Calculated properties

We ran r²SCAN on Ta-doped Σ7 (21$\bar{3}$0)[0001] symmetric tilt grain boundary of hcp Ru (A = 0.61 nm² per solute) (remark: not checked against measurements; the host has moments that may be an artifact) and found that its free surface segregation energy E$_{seg}$ (bulk Ru substitutional reference, most stable site on either fracture surface, exothermic negative) is -0.59 eV.